Computed values

With r2SCAN, we obtain for Re_Ru in SrRu2O6 [P-31m] (1 in 6) (remark: doubtful: the cells may be in different spin or electronic states, so their differences needn't come from the stated change) a ΔE_sub of -4.44 eV. Calculations on neutral Al_Sc (site 2 of 2) in YSc4AlN6 [P2/m] (24-atom cell) with HSE06 yield a computed width of the largest electronic gap close to E_F of 1.599 eV and a computed E_LUMO − E_HOMO of 1.599 eV. Calculations on the (010) facet of Ba2ZnNAs [P21/m] (6.2 Å film) with HSE06 yield an electron affinity of 2.50 eV. With HSE06, we obtain for the (010) facet of TiTaMo3 [Fmm2] (6.8 Å film) (remark: doubtful: it includes the strain energy of another functional's geometry) an E_surf of 2.84 J/m². Calculations on neutral V_Ti (site 1 of 2) in SrCaTi2N4 [P4mm] (32-atom cell) with MGGAC yield a highest spin moment of any atom of 0.738 Bohr magnetons. Calculations on a two-dimensional structure of Y2O2BrI [P4mm] (2 layers) with HSE06+D3 (remark: doubtful) yield an electron affinity of 2.31 eV. Calculations on the (001) surface of Ni2Cu [C2/c] (6.1 Å film) with PBEsol yield a WF of 5.19 eV. Calculations on the (001) facet of CmAs [Fm-3m] (5.8 Å film) with HSE06 yield a WF of 3.42 eV. With MACE-MPA-0 (machine-learned potential), we obtain for Ca2WO5 [C2] a Voigt–Reuss–Hill shear modulus of 25.94 GPa, a modulus of elasticity (Hill average) of 70.22 GPa, a Hill-averaged Poisson ratio of 0.353, a polycrystalline P-wave velocity of 4.990 km/s, a polycrystalline shear wave velocity of 2.375 km/s and a Debye temperature from elastic constants of 318.8 K. With r2SCAN, we obtain for a neutral N vacancy in Zr5Ge3N [P63/mcm] (36-atom cell, from the pure elements) a defect formation enthalpy ΔH_f of 3.25 eV. With PBEsol, we obtain for RhPt2ZnO6 [Cmmm] a DOS near E_F (about ±0.4 eV) of 0.300 states/eV per atom and a spin polarisation in the vicinity of the Fermi level of -21.27 %. With r2SCAN, we obtain for the (100) facet of BaCu2Sb2 [P4/nmm] (4.6 Å film) a WF of 3.62 eV. Calculations on the (100) facet of theta-aluminum(III) oxide (11.5 Å film) with revTPSS yield an electron affinity of 2.25 eV. Experimentally, Al2O3 (phase not stated) has an electron affinity of 1.92 eV. Calculations on the (001) facet of Rh2Ga5 [C2/c] (3.6 Å film) with PET-OMAD-S (machine-learned potential) (remark: doubtful) yield an E_surf of 1.22 J/m². Calculations on the (100) facet of Cs4RhO4 [I4/m] (8.6 Å film) with MACE-MPA-0 (machine-learned potential) (remark: not the ground state) yield an E_surf of 0.29 J/m². With EAM (force field), we obtain for the (0001) facet of Pt3Pd [P63/mmc] (7.0 Å film) an E_surf of 2.00 J/m². With PBEsol, we obtain for the (100) facet of Au8Ag3 [C2/m] (4.4 Å film) an E_surf of 1.25 J/m². With LDA, we obtain for the (10-11) facet of Ti2Se3 [R-3c] (10.3 Å film) (remark: doubtful: it includes the strain energy of another functional's geometry) an E_surf of 1.03 J/m². With r2SCAN, we obtain for neutral Al_Ga (4-fold site) in Ca2InGa3Al4 [P-4m2] (40-atom cell) a mean outward displacement of first-shell atoms from the defect site of 0.019 Å and a maximum change in position of a host atom of 0.031 Å. Calculations on Zr3Pd4As4 [I-42m] with r2SCAN yield a formation energy from the elements of -0.83 eV atom⁻¹. With HSE06, we obtain for MgAsTe2Br [C2/m] an average volume per atom of 30.8 Å3/atom. Calculations on the (11-20) surface of Ru3CuAl2 [P-3m1] (8.4 Å film) with HISS (remark: doubtful: it includes the strain energy of another functional's geometry) yield an E_surf of 2.33 J/m². With mBEEF, we obtain for Ba2Au4In3Sb [C222] a DOS near E_F (about ±0.4 eV) of 0.497 states/eV per atom. Calculations on Ba4AsP [P4/mmm] with r2SCAN+D3(BJ) yield an average volume per atom of 38.3 Å3/atom.